When H3O2(44-1) surface in C2/c, #15 is calculated with r2SCAN+rVV10, the surface formation energy is 0.24 J m-2.
We ran r2SCAN on Y2B4C(021) surface in Pbam, #55 and found that its surface formation energy is 1.81 J m-2.
We ran r2SCAN on SrNiIn4(110) surface in Cmcm, #63 (spin polarization neglected) and found that its surface formation energy is 0.82 J m-2.
When rock-salt InTe(111) surface is calculated with r2SCAN+rVV10, the surface formation energy is 0.40 J m-2.
We ran r2SCAN on Cs3Nd(PO4)2(100) surface in P21/m, #11 and found that its surface formation energy is 0.29 J m-2.
When V2SiC(10-10) surface in P63/mmc, #194 is calculated with r2SCAN, the surface formation energy is 2.05 J m-2.
We ran r2SCAN on the (210) surface of ScNiGe in Pnma (no spin) and found that its surface formation energy is 1.68 J m-2.
We ran r2SCAN on TaVB4(10-12) surface in P6/mmm, #191 and found that its surface formation energy is 1.91 J m-2.
When V2B(101) surface in I4/m, #87 is calculated with r2SCAN, the surface formation energy is 3.41 J m-2.
When CdIn2S4(311) surface in Fd-3m, #227 is calculated with r2SCAN+rVV10 (remark: may be polar), the surface formation energy is 0.83 J m-2.
We ran r2SCAN on YHf2N3(110) surface in I4/mmm, #139 and found that its surface formation energy is 1.34 J m-2.
When Ti2V2O7(120) surface in P-1, #2 is calculated with r2SCAN, the surface formation energy is 1.08 J m-2.